Simulation summary

When TiV2SnS8 [P2/m, no. 10] is calculated with PBEsol+DMFT, the highest long-lived on-site d-electron moment in the paramagnetic (PM) phase is 0.810 μ_B, the largest instantaneous d-electron local moment is 1.892 μ_B and the quasiparticle mass enhancement is 1.709.
When Fe3GaAl2 [P4/mmm, no. 123] (-3.6% biaxial strain in the (001) plane, other dimensions held) is calculated with PBEsol+DMFT, the highest long-lived on-site d-electron moment in the paramagnetic (PM) phase is 0.541 μ_B, the largest instantaneous d-electron local moment is 1.709 μ_B and the quasiparticle mass enhancement is 1.666.
We ran PBEsol+DMFT on Ni2CuGa3 [P-3m1] (on the lattice of Ni2CuAl3) and found that its highest long-lived on-site d-electron moment in the paramagnetic (PM) phase is 0.023 μ_B, its largest instantaneous d-electron local moment is 0.944 μ_B and its quasiparticle mass enhancement is 1.127.
When TiNi5Sb [P4/mmm, no. 123] (on the lattice of TiPd5Sb) is calculated with PBEsol+DMFT, the highest long-lived on-site d-electron moment in the paramagnetic (PM) phase is 0.106 μ_B, the largest instantaneous d-electron local moment is 1.620 μ_B and the quasiparticle mass enhancement is 1.557.